First-principles data

With r2SCAN, we obtain for trigonal InGaSb₂ [P3m1] (4 + 4 superlattice) a ΔE_f of -0.2 eV/atom. Calculations on rhombohedral B₂PSb [R3m] with PBEsol yield a calculated energy gap of 0.3 eV.